Computed values

## trinickel silicide (space group Pm-3m), Ti diffusion by exchange with a vacancy, on Ni's site, paired with a vacancy of Ni
RPBE on r²SCAN geometries results
remark: the same calculation in r2SCAN missed its lab check; an upper bound
activation energy for diffusion with a frozen-in vacancy concentration: 0.77 eV

## ζ-niobia, substitutional Ni impurity at the Nb site (NiNb)
r²SCAN with HSE06 band edges results
remark: less sure for a partly filled d or f shell; a charge may not be stable; the host's gap is unsure; this method missed its lab check
transition level ε(2+/+) measured from the VBM: 1.28 eV
transition level ε(2+/+) measured down from the CBM: 2.78 eV
transition level ε(+/0) measured from the VBM: 1.39 eV
donor ionization energy (+/0): 2.67 eV
acceptor ionization energy (0/-): 1.40 eV
transition level ε(0/-) measured down from the CBM: 2.66 eV

## bare Ru(0001), gain peak (mostly the C-O stretch of O bonded to C and Ru) in the infrared difference spectrum (after less before, reacting groups only, field normal to the surface, 20 cm-1 line width) of the step Cu(acac)2 → Cu(acac)* + acac*, 1.0 nm² cell
r²SCAN+rVV10 results
remark: not checked against measurements; the product may have lower forms
gain in integrated IR intensity per cell, taken as that of one line of matching height: 2.6 km/mol

## zircon-type hafnium(IV) silicate, F–P defect pair (FO–PSi), charge +1, spin 1/2, about Cs symmetry, nucleus: Hf with 7 O at 2.09 to 2.26 Å and 1 F at 2.22 Å, 3.52 Å from the atom with the most spin
DFT-HSE06 results
remark: this charge is never the stable one; the isotropic part lacks core polarization
isotropic hyperfine coupling constant of ¹⁷⁷Hf: 16.2 MHz
¹⁷⁷Hf anisotropic hyperfine parameter b (A∥ = a + 2b): 1.62 MHz

## reaction Rh(C2H4)2(Cp)* → Rh(cyclo[CCHCHCHCH])(C2H4)2* + H* on Rh(211) precovered with 7.9 O per nm², 1.78 nm² cell
r²SCAN+rVV10//rev-vdW-DF2 results
remark: the same calculation in rev-vdW-DF2 missed its lab check on clean surfaces' barriers; the barrier may be too high, as the path starts above the reactants' lowest state; the clean surface was searched harder than the layer; the slab's lower magnetic state isn't used; the clean surface's value is doubtful
change in transition-state energy from the clean surface, with both energies relative to the gas: 2.41 eV

## H_O (one H on an O site) in amorphous In-Sn-Zn oxide with In:Sn:Zn = 3:1:2, mean over sites
HSE06 (relaxed in HSE06) results
remark: a learned potential made the glass; not checked against measurements; only 6 of 12 sites gave a value; in r2SCAN it would probably ionise first at some sites
lowest saddle-point energy relative to the initial site for one H hop between metals, q = +1: 1.27 eV

## non-crystalline In-Ga oxide of metal composition In:Ga = 1:5, O atom (neighbours Ga at 1.85 Å (which has 5 O), Ga at 1.87 Å (5 O), Ga at 1.88 Å (3 O); 5.05 Å from the defect) at an O vacancy holding one H (charge 0; as H on metal; the missing O was bonded to 3 Ga; nearest metals Ga at 2.1 Å, Ga at 2.3 Å, Ga at 2.5 Å, Ga at 3.2 Å and In at 3.4 Å)
HSE06 on r²SCAN geometries results
remark: a learned potential made the glass; this form is never the stable one in HSE06
local s spin magnetization inside the PAW sphere: 0.004 electrons
p-electron spin moment of the atom within its PAW sphere: 0.051 electrons

## aniline adsorbed on bare Ge(111), with adatoms and rest atoms (2×2), coverage 0.60 per nm², intact
r²SCAN+rVV10 results
remark: a bond of the surface opens
surface deformation energy: 0.75 eV
adsorbate contribution to the deformation energy: 0.06 eV
adsorbate-surface interaction energy relative to the deformed fragments: -1.67 eV
non-local dispersion part of the adsorption energy: -0.39 eV

## dried a-SiO2 with strained, exposed Si atoms and 1.4 free OH groups per nm², N atom (bonded to H, C and Si, and to Si of the surface) of intact adsorbed SiH2(NHtBu)2, coverage 0.69 per nm²
r²SCAN ΔSCF on r²SCAN+rVV10 geometries results
remark: its lab check passed, but had no case like this; one small patch, and a learned potential made the glass; the surface is metastable, as it has a lower form
BE(N 1s) relative to E_vac of the surface prior to adsorption (single-line experimental calibration): 405.97 eV

## non-crystalline In-Ga oxide of metal composition In:Ga = 3:1, O atom (bonded to 4 In at 2.10 to 2.33 Å), defect-free, quenched sample 6
r²SCAN with semicore states results
remark: such values missed their lab check; a learned potential made the glass
oxygen-17 quadrupolar coupling C_Q: 1.53 MHz

## clean m-ZrO2(-111) surface with an adsorbed W_5 cluster, lowest form found, unreacted with the surface
rev-vdW-DF2 results
remark: the same calculation in r2SCAN+rVV10 missed its lab check; rests on an intact structure that is metastable against reacting with the surface
energy gain per atom on clustering of isolated adatoms (positive if clustering is favourable): 2.85 eV
single-atom removal energy, referenced to an isolated adatom on the surface: 3.80 eV
formation energy per atom with respect to bulk metal: 2.79 eV
Eb/n relative to isolated gas-phase atoms (positive = bound): 5.95 eV
splitting energy into 3-atom + 2-atom adsorbed clusters: 4.64 eV

## interstitial H near the interface of amorphous HfO2 on monolayer WSe2, 0.4 Å into the monolayer WSe2 from interface 2, bonded to 1 O at charge +1, bonded to 1 Hf at charge -1
HSE06+D3(BJ) results
remark: one site in one model; a metastable level; this method missed its lab check
defect level (0/-1) above the valence band edge of monolayer WSe2: 0.74 eV
ε(0/-1) below the CBM of monolayer WSe2: 1.01 eV
(0/-1) charge transition level above the VBM of amorphous HfO2: 3.02 eV
thermodynamic transition level (0/-1), energy below the conduction band minimum of amorphous HfO2: 2.53 eV

## isolated Ta adatom on F-terminated TiN(111) (a full F monolayer in place of the next N layer), including any reaction with the surface
r²SCAN+rVV10 results
remark: this method missed its lab check; it reacts with the surface, and a lower structure may well be missing; an idealized termination
−E_ads, relative to the free atom (positive for stable adsorption): 4.07 eV

## 4H-SiC(0001) with every top Si atom capped by one OH, reaction O-H* + SiH3(NiPr2) → O-SiH3* + HNiPr2 (first ligand exchange), 0.98 nm² cell
RPBE//r²SCAN+rVV10 results
remark: not checked against measurements; on the hexagonally stacked one of this polytype's two terraces
adsorption energy of the reactant before it reacts (negative values mean binding): 0.34 eV
E_rxn (separated products vs. separated reactants): -0.32 eV

## amorphous Ga2O3 (a-Ga2O3), Ga atom (bonded to 4 O; to 5 O without the defect; 2.21 Å from the defect) at an O vacancy (charge +2; the missing O was bonded to 3 Ga; nearest metals Ga at 2.1 Å, Ga at 2.2 Å, Ga at 3.0 Å, Ga at 3.1 Å and Ga at 3.3 Å)
DFT-r2SCAN results
remark: such values missed their lab check; a learned potential made the glass
⁷¹Ga quadrupole coupling C_Q (eQV_zz/h): 18.4 MHz
electric-field-gradient (EFG) asymmetry η: 0.87

## CH2C(CH2)N(ads) on (Ni,Si)-terminated NiSi(111) with preadsorbed Ni (2.6 nm⁻²), 1.16 nm² cell
r²SCAN+rVV10//rev-vdW-DF2 results
remark: the same calculation in rev-vdW-DF2 missed its lab check on clean surfaces
formation energy E_f with respect to gaseous CH4, NH3 and H2: 3.05 eV